Compound & Space group & Case & Functional & Remark & Relative energy vs. the P63/mmc polymorph [meV atom⁻¹] \\
\hline
cubic SrCl₂ & - & - & PET-OMAD-S+D3(BJ) (machine-learned potential) & - & -117.6 \\
Ni₂In & Fd3̄m & - & RPA@r2SCAN & - & -9.89 \\
α-N & Pa3̄ & - & vdW-DF & - & -7.97 \\
CaH₂ & Fm3̄m & - & PBEsol+D3 & doubtful: it includes the strain energy of another functional's geometry & 14.27 \\
2H-NbS₂ & - & started as trigonal prismatic (2H) & HISS & doubtful: it includes the strain energy of another functional's geometry & -18.98 \\
UPdSn & P6/mmm & - & LDA+SOC & doubtful: it includes the strain energy of another functional's geometry & 141.7 \\
Mn₃Sn & Fm3̄m & - & PBEsol+SOC & not the ground state; doubtful: it includes the strain energy of another functional's geometry & 78.18 \\
CaCuAs & P4/nmm & - & DFT-LDA & doubtful: it includes the strain energy of another functional's geometry & 60.25 \\